Calculated properties

| crystal | space group | method | volume [Å³/atom] |
|---|---|---|---|
| monoclinic HfSnO4 | P2/c | DFT-HSE06 | 12 |
| monoclinic CoHfBr5F | P21 | r2SCAN+U | 30 |
| monoclinic V5Te4 | C2/m | DFT-r2SCAN | 22 |
| rhombohedral TlLu2AuSe4 | R-3m | r2SCAN+rVV10 | 25 |
| orthorhombic K2NaAlBi2 | Ibam | r2SCAN+rVV10 | 34 |
| trigonal Si4B28O29S14 | P3 | r2SCAN+rVV10 | 12 |
| hexagonal Li2BeGe | P63/mmc | DFT-r2SCAN | 14 |
| hexagonal Pd2Au7P | P-6m2 | DFT-r2SCAN | 17 |